Calculated properties

At the rev-vdW-DF2 level, the band of the O-H stretch of OH bonded to Si (one mode per cell) at the reacting site before the step O-H* + HfCl4 → O-HfCl3* + HCl on amorphous SiO2 after drying (1.4 free OH/nm², with strained, exposed Si) (supercell cross-section 1.5 nm²) (remark: not checked against measurements; one small patch, and a learned potential made the glass) shows an integrated IR absorption intensity per cell, polarised along the surface normal of 5.3 km/mol.
According to PBEsol, the band of the antisymmetric Ge-H stretch of GeH3 bonded to Ge (4 modes per cell) at the reacting site after the step Ge2H6(g) → GeH3* + GeH3* (at the two atoms of one dimer (bare Ge and bare Ge)) on otherwise hydrogen-saturated 2×1 silicon (001) surface (supercell cross-section 2.4 nm²) (remark: not checked against measurements; the product may have lower forms) has an integrated IR absorption intensity per cell, polarised along the surface normal of 17 km/mol.